1. hydroxylated α-Al2O3(0001), with 15.3 bridging OH per nm², O atom (in a molecule with no bond to the surface; bonded to H and C; accepting 2 H bonds from O, donating an H bond to O) of intact adsorbed BuOH, coverage 0.73 per nm²: r2SCAN+rVV10 bond length O-H 1.00 Å, bond length O-C 1.42 Å, shortest hydrogen-bond length from H to its acceptor (accepted from O) 1.95 Å, hydrogen-bond length from H to its acceptor (donated to O) 1.65 Å, height above the adsorbate-free surface's top heavy atom 2.3 Å
2. HfO2 (amorphous, 6.7 surface OH per nm²), surface O atom (bonded to H and Hf, and to Hf of the adsorbate; donating an H bond to O; 0.9 Å below the adsorbate-free surface's top heavy atom) beside the adsorbed product of the step O-H* + O-Hf(NEtMe)3* → (O)2Hf(NEtMe)2* + HNEtMe (earlier: Hf(NEtMe)4 binds at O-H and loses NEtMe as HNEtMe), coverage 0.84 per nm²: r2SCAN+rVV10 (remark: one small patch, and a learned potential made the glass; the product may have lower forms) bond length O-H 0.98 Å, bond length O-Hf 2.18 Å, bond length O-Hf (to the adsorbate) 2.09 Å, hydrogen-bond length from H to its acceptor (donated to O) 1.85 Å
3. OH/H-terminated Ge(100)-(2×1) (one of each per dimer, all OH on the same side of the dimer row), surface O atom (bonded to H and Ge, and to Hf of the adsorbate; 0.1 Å above the adsorbate-free surface's top heavy atom) beside reacted HfCl4 (split into Cl3HHfO (with OH from the slab, on O) and Cl (on Ge)), coverage 0.78 per nm²: r2SCAN+rVV10 (remark: other products may be lower) bond length O-H 0.97 Å, bond length O-Ge 1.88 Å, bond length O-Hf (to the adsorbate) 2.23 Å
4. hydroxylated α-cristobalite SiO2(101) (single silanols, 4.9 OH/nm²), surface O atom (bonded to H and Si, and to Ta of the adsorbate; donating an H bond to O; 0.1 Å above the adsorbate-free surface's top heavy atom) beside intact adsorbed TaI5, coverage 0.61 per nm²: r2SCAN+rVV10 bond length O-H 0.98 Å, bond length O-Si 1.69 Å, bond length O-Ta (to the adsorbate) 2.30 Å, hydrogen-bond length from H to its acceptor (donated to O) 2.18 Å